Calculated properties

In-doped polar orthorhombic HfO2 (Pca2₁) with In on 12.5% of cation sites and charge-compensating vacancies on 3.12% of O sites, fully relaxed, one Hf28In4O62 special quasirandom structure (SQS), single-domain, x_1 along the long axis and x_3 along P, with P referenced to fluorite
functional: HSE06
remark: not checked against measurements
piezoelectric constant d33: -1.6 pm/V
piezoelectric constant d31: -4.4 pm/V
piezoelectric constant d32: -1.0 pm/V
piezoelectric constant d15: -3.1 pm/V
piezoelectric constant d24: 6.3 pm/V
piezoelectric constant d33,f of a clamped film (along c): -3.03 pm/V

polar Pca2₁ phase of Hf0.5Zr0.5O2 with 12.5 cat.% Gd and 12.5 cat.% Ta, fully relaxed, one Hf12Zr12Gd4Ta4O64 special quasirandom structure (SQS), single-domain, x_1 along the long axis and x_3 along P, with P referenced to fluorite
functional: r2SCAN
remark: not checked against measurements
piezoelectric constant d33: -2.7 pm/V
piezoelectric constant d31: -7.2 pm/V
piezoelectric constant d32: -2.1 pm/V
piezoelectric constant d15: -5.3 pm/V
piezoelectric constant d24: 8.7 pm/V
piezoelectric constant d33,f of a clamped film (along c): -5.06 pm/V

wurtzite AlN alloyed with Er at 50% of the cation sites, zero stress, one Al24Er24N48 special quasirandom structure (SQS), single-domain
functional: PBEsol
remark: the same calculation in r2SCAN+rVV10 missed its lab check
piezoelectric constant d33: 41.3 pm/V
piezoelectric constant d31: -16.5 pm/V
piezoelectric constant d15: -2.9 pm/V
piezoelectric constant d33,f of a clamped film (along c): 17.12 pm/V

Ba-doped polar orthorhombic HfO2 (Pca2₁) with Ba on 9.38% of cation sites and charge-compensating vacancies on 4.69% of O sites, fully relaxed, one Hf29Ba3O61 special quasirandom structure (SQS), single-domain, x_1 along the long axis and x_3 along P, with P referenced to fluorite
functional: LDA
remark: not checked against measurements; a more distorted form of the stress-free polar phase is lower
piezoelectric constant d33: -3.8 pm/V
piezoelectric constant d31: -1.2 pm/V
piezoelectric constant d32: -3.4 pm/V
piezoelectric constant d15: -1.6 pm/V
piezoelectric constant d24: 4.9 pm/V
piezoelectric constant d33,f of a clamped film (along c): -5.38 pm/V

polar Pca2₁ phase of HfO2 with 50 cat.% Zr, fully relaxed, one Hf16Zr16O64 special quasirandom structure (SQS), single-domain, x_1 along the long axis and x_3 along P, with P referenced to fluorite
functional: PBEsol
remark: not checked against measurements
piezoelectric constant d33: -2.3 pm/V
piezoelectric constant d31: -2.4 pm/V
piezoelectric constant d32: -2.4 pm/V
piezoelectric constant d15: -2.7 pm/V
piezoelectric constant d24: 8.4 pm/V
piezoelectric constant d33,f of a clamped film (along c): -3.82 pm/V

Sr/Zr co-substituted wurtzite GaN with cation-site fractions of 4.17% Sr and 4.17% Zr, zero stress, one Ga44Sr2Zr2N48 special quasirandom structure (SQS), single-domain
functional: r2SCAN
remark: the same calculation in r2SCAN+rVV10 missed its lab check
piezoelectric constant d33: 3.8 pm/V
piezoelectric constant d31: -1.8 pm/V
piezoelectric constant d15: -3.5 pm/V
piezoelectric constant d33,f of a clamped film (along c): 2.74 pm/V

wurtzite Al0.67Sc0.33N with O on 6.25% of the anion sites and compensating vacancies on 2.08% of the cation sites, stress-free, one quasi-random Al31Sc16N45O3 cell, single domain
functional: LDA
remark: the same calculation in r2SCAN+rVV10 missed its lab check
piezoelectric constant d33: 29.0 pm/V
piezoelectric constant d31: -10.1 pm/V
piezoelectric constant d15: -2.7 pm/V
piezoelectric constant d33,f of a clamped film (along c): 14.60 pm/V

wurtzite GaN with Zn on 8.33% of the cation sites and Zr on 8.33% of the cation sites, stress-free, one quasi-random Ga40Zn4Zr4N48 cell, single domain
functional: r2SCAN+rVV10
remark: this method missed its lab check
piezoelectric constant d33: 5.1 pm/V
piezoelectric constant d31: -2.3 pm/V
piezoelectric constant d15: -3.6 pm/V
piezoelectric constant d33,f of a clamped film (along c): 3.59 pm/V